With r²SCAN+D3(BJ), we obtain for a neutral sulfur vacancy (site 2 of 6) in tantalum tungsten sulfide TaW2S6 (Cm) (periodic cell with 27 atoms) a D(E) averaged from about 0.4 eV below to about 0.4 eV above EF of 0.301 states/eV per atom.

Calculations on NbMo3Se7Te (P1) with r²SCAN+D3(BJ) yield a D(E) averaged from about 0.4 eV below to about 0.4 eV above EF of 0.354 states/eV per atom.